Calculated properties

ordered InAs0.75P0.25 [No. 215], (001) biaxial strain, ε = +2.4%
functional: HSE06
remark: doubtful: the step to a band edge, which was taken from another method's bands, may not hold here
theoretical band gap: 0.00 eV

AlNO4 [No. 152], [0001], [1-100] shear strain component = +1.5%
functional: GLLB-SC
theoretical band gap: 9.20 eV

fluorite-type Sn2Pt
functional: PBEsol+SOC
theoretical band gap: 0.00 eV

Sn2Mo3Hf3 [No. 155]
functional: MS2
theoretical band gap: 0.00 eV